Task: estimate the r²SCAN result for Nb4FeCo (space group I422).
Answer: D(EF) 0.84 per eV per atom

Q: What does r²SCAN give for ZrRuAl2 (space group P4/mmm)?
A: The D(EF) is 0.68 per eV per atom.

Task: estimate the r²SCAN result for La3PdPt2In3 (space group P-62m).
Answer: D(EF) 0.82 per eV per atom

Q: What does r²SCAN give for LaRhAu2 (space group I4/mmm)?
A: The D(EF) is 0.20 per eV per atom.